r2SCAN run on cubic yttrium oxide in Ia3̄, complex formed by aluminum replacing yttrium and the oxygen self-interstitial (Al_{Y}–Oᵢ), charge -2, on the Y site with 6 O at 2.25 to 2.33 Å, atom: Y with 7 O at 2.22 to 2.52 Å, 2.2 Å from the defect finished: ground-state q_Bader(Y) = 2.21 e, Y Bader charge variation ΔQ with respect to the perfect lattice = 0.01 e